| Compound | Case | Method | Remark | Saddle-point energy referenced to the lone neutral dangling bond, a free H₂ molecule and a hole at the In₀.₅Ga₀.₅As VBM [eV] |
|---|---|---|---|---|
| unsaturated As bond with As, Ga and In back-bonds, one each, near the interface of Al₂O₃ on As-terminated In₀.₅Ga₀.₅As(001) | 1.4 Å into the In0.5Ga0.5As from interface 2, the lower As-terminated (001) face of In0.5Ga0.5As against Al2O3, total charge +1, reaction: As-H + H on an anion → bare As + H2 | hybrid DFT (HSE06) | one path at one site in one model; the bonds that change differ from those named; more than one step, with one saddle converged; not checked against measurements | 0.85 |